{"formula": "H/Cu(111) with 13.7 H atoms nm⁻² adsorbed on the originally clean surface", "case": "removal of one surface atom as CuH(g), simulation cell with a 0.66 nm² cross-section parallel to the surface", "xc": "RPBE//r2SCAN+rVV10", "remark": "not checked against measurements; an upper bound", "removal energy (at the easiest site found, with any ligands taken from the surface) [eV]": 3.04}
{"formula": "substitutional defect Ag_S in an unsupported 2H-MoS2 sheet one monolayer thick", "xc": "r2SCAN+rVV10", "remark": "not checked against measurements", "formation energy when neutral (from fcc Ag and α-S) [eV]": 3.47}
{"formula": "a-Al2O3 slab with 7.2 surface OH per nm²", "case": "reaction C3H9OSi* + H2O → C3H10OSi + OH* at a full inhibitor layer of (dimethylamino)trimethylsilane (bound by SiMe3(NMe2) + H* → SiC3H9* + C2H7N; 2.7 per nm²), cell footprint 1.11 nm²", "xc": "optB88-vdW//r2SCAN+rVV10", "remark": "r2SCAN+rVV10 missed its lab check on layers' densities and losses; a higher saddle may lie on the way; one patch of a glass that a learned potential made; other bonds change too; the slab has a lower form", "activation barrier (from the adsorbed state) [eV]": 1.28, "transition-state energy (relative to the separated reactants) [eV]": 0.47}
{"formula": "complex of Zr_W and a nearby H adatom in unsupported monolayer 2H-WS2", "xc": "HSE06", "most stable charge with Fermi level in mid gap [e]": -1, "highest stable charge [e]": 0.00, "lowest stable charge [e]": -1}
{"formula": "two-atom system of uncharged Y and Ta in free space", "case": "state: lowest found, energy reference: free atoms", "xc": "scalar-relativistic PBE0", "remark": "not checked against measurements; lacks spin-orbit coupling, which matters here", "interaction energy (1.8 Å apart) [eV]": 3.154, "interaction energy (2 Å apart) [eV]": -0.465, "interaction energy (2.2 Å apart) [eV]": -1.621}
{"formula": "amorphous Si3N4 with 4.3 NH2 and 4.3 NH per nm²", "case": "reaction RuO4 → RuO4* (in which the surface's Si-N bond parts), 1.16 nm² cell, gas at 10 Pa", "xc": "transition-state theory on rev-vdW-DF2//r2SCAN+rVV10", "remark": "this method missed its lab check on sticking probabilities; an unconfirmed saddle; its edge-sharing tetrahedra may be unusually reactive; one patch of a glass that a learned potential made; the slab has a lower form; with estimated vibrations", "log10 of the reaction probability per collision (250 °C)": -9.0}
{"formula": "cation-anion co-doped m-HfO2 (P21/c), Y on 12.5% of cation sites, F on 6.25% of anion sites", "case": "cell and ions relaxed to zero stress, single Hf28Y4O60F4 SQS cell", "xc": "HSE06 on r2SCAN+rVV10 geometries", "remark": "not checked against measurements", "highest filled level relative to the polar Pca21 phase's (aligned at the anions) [eV]": 0.01, "lowest empty level relative to the polar Pca21 phase's (aligned at the anions) [eV]": -0.23}
{"formula": "D019 Al3Y(0001) roughened by 0.5 monolayer of its own atoms on random lattice sites", "case": "configurational average (2 samples), supercell area A = 137 Å²", "xc": "r2SCAN + Boltzmann transport", "remark": "this method missed its lab check on pure metals", "diffuseness 1 - p of electron scattering (share of drift momentum lost, 0 if specular)": 0.706, "added resistivity times thickness per surface of a thick film [μΩ cm nm]": 42.32}